Q: What does MACE-MPA-0 (machine-learned potential) give for BaErP2O8 (P-3m1)?
A: The atomic volume is 16.7 Å³/atom.